Calculated properties

r²SCAN run on CsTb(CO3)2 in No. 15 finished: hole mass (at 16° from [101]) = 1.7 m_e, hole mass (along b) = 4.7 m_e, hole mass (at 3° from [10−1]) = 18 m_e